First-principles data

At the RPBE on r2SCAN geometries level, Re solute in tantalum disilicide (space group P6_222, No. 180) (rich limits set by the pure elements or spontaneous vacancies, ignoring other compounds) (remark: the same calculation in r2SCAN missed its lab check; this route is in doubt) shows an equilibrium activation energy for diffusion by the Ta vacancy mechanism, relative to its most stable site (Ta-rich limit) of 8.20 eV and an equilibrium Ea for Ta-vacancy-assisted diffusion from the ground-state site, Si-rich of 6.87 eV. According to optB86b-vdW on r2SCAN geometries, dissolved Y in Ta2C (space group P-3m1) (rich limits set by the pure elements or spontaneous vacancies, ignoring other compounds) (remark: the same calculation in r2SCAN missed its lab check) has an equilibrium activation energy for diffusion by the Ta vacancy mechanism, relative to its most stable site (Ta-rich limit) of 8.38 eV and an equilibrium Ea for Ta-vacancy-assisted diffusion from the ground-state site, C-rich of 7.38 eV.